Q: What does harmonic transition-state theory on RPBE//rev-vdW-DF2 give for bond cleavage in SiH3CH3* yielding SiH2CH3* and H* on the Co/Si-terminated (100) facet of CoSi decorated with Si adatoms at 13.7 nm⁻² (1.17 nm² cell)?
A: The log10 of the site-normalized backward rate constant in s⁻¹ at unit coverages, 300 °C is -4.2 and the log10 of the reaction probability per gas-surface collision at 300 °C is -11.1.

Q: What does harmonic transition-state theory on optB88-vdW//rev-vdW-DF2 give for the reaction Rh(EtCp)(chd)* → Rh(cyclo[CH2CHCHCHCHCH])(EtCp)* + H* on Rh(100) (chd: 1,3-cyclohexadiene) (remark: the same calculation in rev-vdW-DF2 missed its lab check on barriers; an adsorbate's ring lies on the surface, and has nearly left its metal; a lower path, on which other bonds change too, may exist)?
A: The log10 of the site-normalized backward rate constant in s⁻¹ at unit coverages, 300 °C is -25.4.